Ga5InMg6 in C2/m, neutral Va_Ga defect (site 3 of 3), 24-atom simulation cell | r²SCAN | density of states within about 0.4 eV of the Fermi energy 0.354 states/eV per atom
Zn3CdS3Se in Cm, neutral S_Se defect, 32-atom supercell, referenced to the pure elements | GGA-PBEsol | defect formation enthalpy ΔH_f -0.22 eV
Sn2Zn2NaK3 in Pm, Sr_K defect (site 3 of 3), 1 of 12 replaced | GGA-PBEsol | substitution energy E_sub -0.49 eV
CuAu2Pd5 in I4/mmm | r²SCAN | density of states within about 0.4 eV of the Fermi energy 0.975 states/eV per atom
Cu2YMg in Fm-3m | BEEF-vdW | density of states within about 0.4 eV of the Fermi energy 0.667 states/eV per atom
Sc2Pd2Ge3 in P21/m, neutral H interstitial, 28-atom cell | r²SCAN+SOC | density of states within about 0.4 eV of the Fermi energy 0.410 states/eV per atom
TiHfMg2N4 in P2/m | r²SCAN | length of lattice vector a 5.351 angstrom | b lattice parameter 3.099 angstrom | c 5.357 angstrom
ScKSeTe (11-20) surface in R3m, 6.1 Å thick film | HSE06 | E_vac − E_CBM 2.77 eV
FeZnSnO4 in Imma | HSE06 | density of states within about 0.4 eV of the Fermi energy 0.040 states/eV per atom | electron spin polarization in an energy window around E_F -97.47 % | maximum spin magnetic moment on a single atom 3.585 μB
PdRh2Ti3 in P4/mmm | HSE06 | density of states within about 0.2 eV of the Fermi energy 0.976 states/eV per atom
Nb3Rh in Pm-3n, Cd substituting for Rh, 12.5% Cd | GGA-PBEsol | density of states within about 0.4 eV of the Fermi energy 0.941 states/eV per atom
PtRh2V3 (110) surface in P4/mmm, 5.7 Å thick film | HSEsol | calculated electronic band gap 0.00 eV
Ni7Pt2Fe3 in P4/mmm, neutral Va_Ni defect (next to 4 Fe, 6 Ni and 2 Pt), 48-atom supercell, referenced to the pure elements | r²SCAN | defect formation enthalpy ΔH_f 1.66 eV
SnY2Te4 in C2/m | HSE12s+SOC | calculated electronic band gap 0.77 eV
Pt4Ca3Si2 in C2/m, neutral Va_Pt defect (9-fold site), 27-atom simulation cell | SCAN+rVV10 | density of states within about 0.4 eV of the Fermi energy 0.450 states/eV per atom
Ba2H3I (11-20) surface in P-3m1, 4.4 Å thick film | HLE16 | E_vac − E_CBM 1.71 eV